We ran PBEsol on F diffusion along the Σ5 (001) twist grain boundary in bcc W (remark: the same calculation in r2SCAN missed its lab check) and found that its migration barrier of the interstitial F (along [310]) is 0.81 eV and its migration barrier of the interstitial F (along [-130]) is 0.81 eV.